{"compound": "TaWMo2P4", "space_group": "Fmm2", "method": "LDA", "density of states within about 0.2 eV of the Fermi level [states/eV per atom]": 0.402}